Calculated properties

Task: estimate the r2SCAN result for Hg<sub>3</sub>Lu (Cmcm, orthorhombic).
Answer: net magnetic moment 0.00 μB per atom

Task: estimate the r2SCAN result for AlH<sub>6</sub>La (R-3m, rhombohedral).
Answer: net magnetic moment 0.00 μB per atom

Q: What does r2SCAN give for BCl<sub>2</sub>Ta<sub>2</sub> (P-3m1, trigonal)?
A: The net magnetic moment is 0.00 μB per atom.

Q: What does r²SCAN+rVV10 give for BaI<sub>3</sub>Li (Cmcm, orthorhombic)?
A: The net magnetic moment is 0.00 μB per atom.